(11-20) rhombohedral TiIr2RhAl4 surface (space group R-3m, rhombohedral), 4.3 Å thin film by r2SCAN (remark: not the ground state) -> net magnetic moment 0.00 μB per atom
cubic HfU3N4 (space group Pm-3m, cubic) by HSE06 -> net magnetic moment 0.46 μB per atom
(010) orthorhombic BaMnF4 surface (space group Cmc21, orthorhombic), 7.5 Å thin film by HSEsol (remark: not the ground state) -> net magnetic moment 0.83 μB per atom
Sr2CoPtO6, (100) film, about 8 Å thick by LDA -> net magnetic moment 0.32 μB per atom